Computed values

When the etch step (*O)3Zr(OH) + HF(g) → (*O)3ZrF + H2O(g) (HF replacing OH; Zr in place of the reacting Si atom) on hydroxylated α-cristobalite SiO2(101) (4.9 OH/nm², single silanols) (1.63 nm² cell) is calculated with r2SCAN+rVV10 (remark: this method missed its lab check on barriers; a barrierless path may exist; a higher saddle may lie on the way; the saddle covers only a later part of the step; the saddle covers only part of the step), the reverse barrier from the adsorbed products is 0.04 eV. We ran ωB97M-V//r2SCAN+rVV10 on the reaction GaCH3(g) + H* → GaH(CH3)* (insertion in a surface bond) at a surface Ga atom on H-covered (0001) surface of GaN (H on three top atoms in four, 1.05 nm² cell) (remark: not checked against measurements; other bonds change too) and found that its backward reaction barrier is 1.53 eV.